PBEsol run on Y2P in P4/nmm (remark: without LO-TO splitting) finished: highest optical phonon frequency at Γ = 262 cm-1
PBEsol run on orthorhombic CoIrAgCu in Pmm2, #25 finished: magnetic moment per atom = 0.49 μB per atom
MACE-MPA-0 (machine-learned potential) run on Pd6BiAs in R-3m, +1.5% uniaxial strain along [0001] finished: E(ε) − E(0) = 1.606 meV/atom, uniaxial stress (tension positive) = 1.968 GPa
PET-MAD-S 1.6 (machine-learned potential) run on orthorhombic La₄AsPTe₂ in Pmm2, #25, -3% biaxial strain parallel to (001), zero out-of-plane strain finished: E(ε) − E(0) = 24.83 meV/atom, average in-plane stress (tensile positive) = -4.600 GPa
HSE06 run on orthorhombic ZrNb₃Pt₈ in Immm, #71 finished: calculated E_gap = 0.00 eV
PBEsol+U run on orthorhombic TiVO₄ in Pmc2₁, #26, biaxially strained by +1.5% in the (001) plane finished: magnetic moment per atom = 0.17 μB per atom
r²SCAN run on Pt2Sn3 in P21/m, +1.5% biaxial strain in the (010) plane finished: unit-cell edge length a = 6.689 Å, b-axis lattice constant = 3.861 Å, unit-cell parameter c = 8.923 Å, density = 10.78 g/cm^3, ⟨dNN⟩ = 2.687 Å, shortest Pt nearest-neighbour distance = 2.665 Å
PET-OMAD-S (machine-learned potential) run on γ′-TaCo₃, uniaxial [111] strain of -1.5% finished: E(ε) − E(0) = 3.693 meV/atom, uniaxial stress (tension positive) = -6.740 GPa